Formula & Space group & Theory & Remark & Enthalpy of formation [eV/atom] & experiment \\
\hline
IrO2 & P42/mnm & MACE-MPA-0 (machine-learned potential) & - & -0.9 & formation enthalpy = -241.5 kJ/mol, or -0.8343 eV/atom (298 K) \\
tetragonal K2MgCl2Br2 & I4/mmm & SCAN & - & -2.1 & - \\
C5Cl8F4N2O & C2/c & r2SCAN+rVV10 & - & -0.2 & - \\
monoclinic Hf10PdPt & C2/m & DFT (LDA) & doubtful: it includes the strain energy of another functional's geometry & -0.2 & - \\
SrCu & P63/mmc & optPBE-vdW & - & -0.2 & - \\
In7PBi4Sb2 & R3m & hybrid DFT (HSE06) & - & -0.1 & - \\
tetragonal CdCoC4N4Se4 & I-4 & hybrid DFT (HSE06) & doubtful: it includes the strain energy of another functional's geometry & 0.1 & - \\
monoclinic CsInAs & C2/m & DFT (r2SCAN) & - & -0.6 & - \\